First-principles data

| Crystal | Symmetry | Case | Functional | Remark | Axial ⁹¹Zr hyperfine coupling b (A∥ = a + 2b) [MHz] |
|---|---|---|---|---|---|
| monoclinic ZrO2 | P21/c | Mn on Zr's site, charge 0, spin 3/2, about C1 symmetry, nucleus: Zr with 7 O at 2.04 to 2.26 Å, 3.12 Å from the atom with the most spin | DFT-HSE06 | hardly checked against measurements for such a metal; the isotropic part lacks core polarization | -0.68 |